* trigonal CdZn₂S₂Te (P3m1), neutral Te monovacancy (V_Te), 24-atom cell, from the pure elements: HSE06 (remark: doubtful: it includes the strain energy of another functional's geometry) formation energy 3.13 eV